Calculated properties

Q: What does r²SCAN+SOC give for TiPd₂(001) (I4/mmm) (12.9 Å thick)?
A: The surface energy γ is 1.80 J m⁻².

Task: estimate the GGA-PBEsol result for a neutral Zn vacancy defect (Vac_Zn) in rock-salt zinc(II) oxide (Fm3̄m) (calculated in a cell of 32 atoms).
Answer: total magnetic moment per cell 1.906 μB and largest on-site spin moment 0.114 μB

Task: estimate the PET-OMAD-S (machine-learned potential) result for ordered Cd₀.₈Zn₀.₂S₀.₆Se₀.₄ (Cm).
Answer: bulk modulus K 58 GPa

Task: estimate the DFT-LDA result for AgCu7 (I4/mmm) (remark: doubtful: it includes the strain energy of another functional's geometry).
Answer: heat of formation 0.05 eV per atom